hydroxylated α-cristobalite SiO2(101) (single silanols, 4.9 OH/nm²), Cl atom (bonded to 2 Ga) of intact adsorbed Ga2Cl6, areal coverage of 0.61 per square nanometer
functional: r2SCAN+rVV10
remark: partly dissociated, with a bond stretched by over 18%
minimum Cl–Ga bond length: 2.27 Å
length of the longest chlorine–gallium bond: 2.37 Å
height above the topmost non-hydrogen atom of the adsorbate-free surface: 0.8 Å